First-principles data

[RPBE ΔSCF on r²SCAN+rVV10 geometries] Ru(0001) slab with H adatoms in threefold fcc sites at full monolayer coverage, N atom (in NH2; bonded to 2 H, and to 2 Ru of the surface) of reacted NH (turned into NH2 (with H from the slab, on Ru)), 0.99 nm⁻² coverage (remark: other products may be lower): core-level N 1s binding energy (from the Fermi level, calibrated to one measured line) = 398.18 eV